* 3C-SiC (F-43m), Mo on Si's site, 3C polytype, charge +1, spin 1/2, about D2d symmetry, nucleus: Si with 4 C at 1.88 to 1.89 Å, 6.18 Å from the atom with the most spin, mean of 8 alike: HSE06 (remark: the isotropic part lacks core polarization) principal ²⁹Si hyperfine value (smallest in size) -1.46 MHz, principal ²⁹Si hyperfine value (middle in size) -1.47 MHz, principal ²⁹Si hyperfine value (largest in size) -1.86 MHz